Formula, Symmetry, System, Functional, Remark, Result
atomic F adsorbed on bare GaP(110), -, coverage 0.80 per nm², r²SCAN+rVV10, -, "net charge of the adsorbed species by Bader partitioning -0.75 e; ΔE_vac on adsorption 0.31 eV; adsorbate magnetic moment, Hirshfeld spin analysis, magnitude 0.00 μB"
methyl-functionalized amorphous SiO2 (model of SiOCH) with 2.8 Si-CH3/nm² and 1.4 OH/nm², -, "H2 adsorbed on a full inhibitor layer of octylphosphonic acid (bound by OctPO3H2 + OH* → PC8H18O3* + H2O; 0.7 per nm²), 1.45 nm² periodic slab model", transition-state theory on optB88-vdW//r²SCAN+rVV10, r2SCAN+rVV10 missed its lab check on layers' densities and losses; one patch of a glass that a learned potential made; the slab may have a lower form, activation energy of non-dissociative desorption at 250 °C (Arrhenius) 0.12 eV; log10(k_des/s⁻¹) for molecular desorption at 150 °C 11.4; log10(k_des/s⁻¹) for molecular desorption at 250 °C 11.7; log10(k_des/s⁻¹) for molecular desorption at 350 °C 11.9; log10(k_des/s⁻¹) for molecular desorption at 450 °C 12.0
amorphous In-Ga-Zn-O (In:Ga:Zn = 4:2:3), -, "H atom (neighbours Ga at 1.58 Å (which has 3 O); nearest O at 2.52 and 2.66 Å) at an O vacancy holding one H (charge -1; as H on metal; the missing O was bonded to 1 In, 1 Ga and 2 Zn; nearest metals In at 1.4 Å, In at 2.1 Å, In at 2.1 Å, Zn at 3.0 Å and Ga at 3.4 Å)", r²SCAN, "such values missed their lab check, which had only other elements; a learned potential made the glass; metals trap two of the electrons, and in HSE06 such forms are almost never as stable as charge +1", NQCC C_Q for ²H 0.066 MHz; η (EFG) 0.05
gas-phase ion-pair formation e⁻ + In(acac) → In⁺ + acac⁻ + e⁻, -, acac: acetylacetonato, r²SCAN-D4//ωB97X-D3(BJ), not checked against measurements, thermodynamic threshold energy at 0 K 7.07 eV
NMe3 adsorbed on bare W(110), -, molecularly adsorbed at 0.88 per nm², vdW-DF2, the same calculation in r2SCAN+rVV10 missed its lab check, adsorbate binding energy Eb (more negative = stronger binding) -0.85 eV
porous OSG low-k dielectric (SiCOH) with Si:CH3 = 3:2 (represented by Si27C18O45H54), -, "reaction Si-CH3 + H2 → Si-H + CH4 of one molecule with one Si-CH3 bond, one bond chosen for a low TS, 1.84 Å long, coordination 3 O + 1 C at the attacked Si and 3 H + 1 Si at the leaving C, angles to the bond at that C 110°, 111°, 111°", transition-state theory on r²SCAN+rVV10, not checked against measurements; the glass is a bond-switching model; other bonds change too; no tunnelling or back reaction, "log10 of the frequency factor in s⁻¹ at 25 °C, zero-point term included 8.3; intrinsic rate constant at 400 °C with the molecule in place at the bond (log10 of the value in s⁻¹) -13.8; base-10 logarithm of the per-bond reaction rate in s⁻¹ under equilibrium with the gas phase (p = 1 bar, T = 400 °C) -15.6; log10 of the frequency factor in s⁻¹ at 400 °C, zero-point term included 8.3; intrinsic rate constant at 900 °C with the molecule in place at the bond (log10 of the value in s⁻¹) -4.5; base-10 logarithm of the per-bond reaction rate in s⁻¹ under equilibrium with the gas phase (p = 1 bar, T = 900 °C) -6.1"
CH3C(O)CC(CH)O* → CH2C(O)CC(CH)O* + H* on Ir(211), -, -, RPBE//rev-vdW-DF2, -, barrier height from the adsorbed reactant to the transition state 0.91 eV
reaction CH3CC* + O* → CH2CC* + OH* on the Mo(110) surface, -, -, RPBE//rev-vdW-DF2, -, activation energy Ea (reference: reactants adsorbed separately) 1.87 eV
reaction AlH(N(CH3)2)2* → AlH(N(CH3)2)* + N(CH3)2* on Al/Co-terminated CoAl(110), -, -, harmonic transition-state theory on RPBE//rev-vdW-DF2, -, log10 of the rate constant of the forward reaction in s⁻¹ at 200 °C 8.1; log10 of the rate constant of the forward reaction in s⁻¹ at 300 °C 9.1; log10 of the rate constant of the forward reaction in s⁻¹ at 400 °C 9.8; base-10 logarithm of the per-site reverse rate constant in s⁻¹ at 300 °C and unit coverages 8.0; log₁₀ of the surface reaction probability per collision from the gas phase at 300 °C 0.0
gas-phase DEA reaction e⁻ + InS → In + S⁻, -, -, B2GP-PLYP-D3(BJ)//ωB97X-D3(BJ), not checked against measurements, thermodynamic threshold energy at 0 K 1.03 eV
gaseous NbF5(PH3), -, name: pentafluoro(phosphine)niobium, ωB97X-D3(BJ), -, zero point energy (ZPE) 1.057 eV
AgCl(100), -, "reaction Ag* + Cl* + NH3(g) → Ag vacancy + AgCl(NH3)(g) at a top Ag atom (originally bonded to 4 Cl), in-plane supercell area: 1.81 nm2", rev-vdW-DF2//r²SCAN+rVV10, "not checked against measurements; the whole slab distorted, so it may not be the real surface", "overall reaction energy, normalised to the number of atoms removed 0.99 eV"
"amorphous WO3 slab with a surface OH density of 4.1 per nm², modeling the native oxide on tungsten", -, "reaction O-H* + Ru(C6H6)(chd) → O-Ru(C6H6)(chd·H)* (Ru(C6H6)(chd) = (benzene)(1,3-cyclohexadiene)ruthenium), 1.46 nm² periodic slab model", rev-vdW-DF2//r²SCAN+rVV10, not checked against measurements; one patch of a glass that a learned potential made, ΔE_rxn (separated reactants → adsorbed products) -0.99 eV
niobium trialuminide (Al3Nb), I4/mmm, "Al randomly substituted for Nb, D0_22 phase, defects on 25% of Nb sites, or 6.2 per 100 total sites", GGA-PBEsol, -, d_min(Nb–Nb) 3.71 angstrom; d_min(Nb–Al) 2.67 angstrom; d_min(Al–Al) 2.68 angstrom
gaseous PO2F⁻, -, "doublet, anion of: fluorodioxophosphorus", ωB97X-D3(BJ), -, harmonic frequency 1 of 6 (lowest to highest) 372 cm⁻¹; harmonic frequency 2 of 6 (lowest to highest) 394 cm⁻¹; harmonic frequency 3 of 6 (lowest to highest) 501 cm⁻¹; harmonic frequency 4 of 6 (lowest to highest) 696 cm⁻¹; harmonic frequency 5 of 6 (lowest to highest) 1072 cm⁻¹; harmonic frequency 6 of 6 (lowest to highest) 1260 cm⁻¹
the aqueous cleavage of the Sn-O bond of Sn(OH)3-OSn(OH)3 (a cluster model of SnO2) by water, -, "2 further explicit waters, in pure water, hydrolysis", PBE0-D3(BJ)/SMD//B3LYP-D4, "this method missed its lab check; the change with temperature is unreliable; rough, as its top isn't a saddle; the metal has fewer neighbors than in many solids, so may react far more easily than its film; the metal may hold too few waters; ωB97M-V's barriers on metals are below measured ones; forms with a further bridge, which can be much lower, were left out", log10 of the per-bond transition state theory rate in s⁻¹ at 80 °C in pure H2O 7.2; log10 of the per-bond transition state theory rate in s⁻¹ at 160 °C in pure H2O 8.2
single Cu adatom at an A-type step on Cu(111) with Co in every other edge site, -, -, transition-state theory on PBEsol, the same calculation in r2SCAN+rVV10 missed its lab check on barriers; the added element's arrangement is assumed, k_terrace per path for hopping (T = 25 °C) 9.6e+10 s⁻¹
"P–Fe pair (neutral atoms, isolated)", -, "lowest electronic state found, head-on collision, vs. center-of-mass energy", scalar-relativistic MP2, not checked against measurements, turning-point distance for a collision energy of 1 eV 1.601 angstrom; turning-point distance for a collision energy of 3 eV 1.534 angstrom; turning-point distance for a collision energy of 100 eV 0.882 angstrom; turning-point distance for a collision energy of 300 eV 0.680 angstrom; turning-point distance for a collision energy of 1000 eV 0.4598 angstrom; turning-point distance for a collision energy of 3000 eV 0.3047 angstrom
the gas-phase silylation SiH2I2 + Si2H6 → SiH3SiHI2 + SiH4, -, -, ωB97M-V//ωB97X-D3(BJ), not checked against measurements, enthalpy change of the reaction at 298 K -9.0 kJ/mol; free enthalpy of reaction ΔrG at 100 °C and 1 bar -6.2 kJ/mol; free enthalpy of reaction ΔrG at 200 °C and 1 bar -5.0 kJ/mol; free enthalpy of reaction ΔrG at 300 °C and 1 bar -3.6 kJ/mol; free enthalpy of reaction ΔrG at 400 °C and 1 bar -2.1 kJ/mol
sinoite (disilicon dinitride oxide), -, "Hf replacing Si (HfSi), at the chemical-potential limit giving the lowest formation energy, Δμ(Hf) = -2.08 eV, Δμ(Si) = 0 eV (elemental references)", r²SCAN with HSE06 band edges + a polaron self-interaction correction, not converged with the cell's size; not checked against measurements, E_form at the VBM (q = +1) 1.84 eV
reaction NiCl2* + Si* → NiCl* + SiCl* on Si-terminated NiSi2(111), -, -, harmonic transition-state theory on rev-vdW-DF2, "this method missed its lab check on barriers; the path may rise further; the barrier may be too low, as DFT didn't follow the whole path; a lower minimum lies just before the saddle; only an estimate, as no saddle converged", "log10 k_fwd (s⁻¹ per site, unit coverages) at 200 °C 10.7; log10 k_fwd (s⁻¹ per site, unit coverages) at 300 °C 11.0; log10 k_fwd (s⁻¹ per site, unit coverages) at 400 °C 11.2"
bare TiN(100), -, "reaction Mo(PhEt)2 → C16H19Mo* + H* (by C-H scission, on the surface's metal atoms; Mo(PhEt)2 = bis(ethylbenzene)molybdenum) at a full inhibitor layer of butylphosphonic acid (bound by BuPO3H2 → PC4H10O3* + ½ H2; 5.6 per nm²), less one molecule per cell,, 1.78 nm² cell", optB88-vdW//r²SCAN+rVV10, "not checked against measurements; from a constrained structure, not a true saddle; its electronic state is in doubt", Ea from the adsorbed state 3.34 eV
substitutional S at the Mo site in a freestanding 2H-MoS2 monolayer under a tensile biaxial strain of 4%, -, -, HSE, not checked against measurements, "formation energy when neutral (from α-S and bcc Mo) 5.99 eV; E_f (q = 0, Mo-rich) 7.38 eV; E_f (q = 0, S-rich) 3.22 eV"
germanium (Ge), -, Ag at a substitutional site (AgGe), DD-RSH-CAM, -, dNN(Ag–Ge) at q = +1 2.47 angstrom; silver displacement from the lattice site in the +1 charge state 0.07 angstrom; dNN(Ag–Ge) at q = 0 2.45 angstrom; silver displacement from the lattice site in the 0 charge state 0.04 angstrom; dNN(Ag–Ge) at q = -1 2.42 angstrom; silver displacement from the lattice site in the -1 charge state 0.05 angstrom